{"formula": "clean (100) surface of silicon with buckled dimers in a p(2×2) arrangement", "case": "one impact of a neutral 50 eV Xe atom, normal incidence, impact line 1.79 Å from a top Si atom and 0.84 Å from another Si atom 1.4 Å below the top, slab at 0 K", "xc": "r²SCAN molecular dynamics", "remark": "one trajectory, not a mean", "Xe projectile depth at deepest penetration (from the topmost host atom, positive downward) [Å]": 5.56, "nearest approach of the impinging particle to any silicon atom [Å]": 1.98, "maximum recoil energy of any Si target atom [eV]": 9.09}